With PBE, we obtain for wurtzite zinc sulphide in P6$_{3}$mc ([11-20] axis strained uniaxially by -3.6%) a calculated lowest direct band-gap energy E$_{dir}$ of 2.145 eV. As measured, unstrained ZnS (2H, P63mc) has a band gap of 3.91 eV (2 K, gap at Gamma). Calculations on Sc5In2GaN8 in Cm with PBEsol yield a calculated lowest direct band-gap energy E$_{dir}$ of 1.022 eV. With PBE+D2, we obtain for K$_{4}$P$_{3}$Br$_{3}$ in Cm a calculated lowest direct band-gap energy E$_{dir}$ of 1.899 eV. Calculations on Ga$_{3}$Al$_{3}$NAs$_{5}$ in Pmm2 ((001) biaxial strain, ε = +1.6%) with HSE06@PBE yield a calculated lowest direct band-gap energy E$_{dir}$ of 1.278 eV.